Simulation summary

monoclinic Hg3S2Se in Cc
functional: r2SCAN
mean distance from Hg to its 4 nearest neighbours: 2.608 Å

Cd2ZnHgS4 in Pm, 1 + 1 superlattice
functional: r2SCAN
mean distance from Hg to its 4 nearest neighbours: 2.564 Å
mean distance from Zn to its 4 nearest neighbours: 2.382 Å